Simulation summary

PET-OMat-S (machine-learned potential) predicts that Co2Mn (Cmcm) has a volume of 10.5 Å³ per atom.
MS-B86bl predicts that B2Al3N5 (Imm2) has a volume of 8.6 Å³ per atom.
MACE-MPA-0 (machine-learned potential) predicts that Mg3ZnO4 (Cmmm) has a volume of 9.8 Å³ per atom.
HISS predicts that Sn2MnZr6 (P-62m) has a volume of 21.4 Å³ per atom.
HISS gives Ga4YLaCa2Ge4 (C2/m) a volume of 22.7 Å³ per atom.
PBEsol predicts that V9Te2Se6 (P1) has a volume of 16.9 Å³ per atom.
SevenNet-0+D3(BJ) (machine-learned potential) predicts that ordered CdS0.5Te0.5 (Pmc2_1) has a volume of 29.5 Å³ per atom.
PBEsol predicts that Pd3CuIr4 (C222) has a volume of 13.9 Å³ per atom.
PBEsol gives CoCr8 (I4/mmm) a volume of 11.1 Å³ per atom.
rVV10 predicts that ordered SnSe0.5S0.5Te (Pm) has a volume of 31.1 Å³ per atom.
PET-OMat-S (machine-learned potential) predicts that Cu2AgZn4 (C2/m) (remark: doubtful) has a volume of 14.7 Å³ per atom.
PBEsol predicts that In3P2Sb (I-4m2) has a volume of 28.2 Å³ per atom.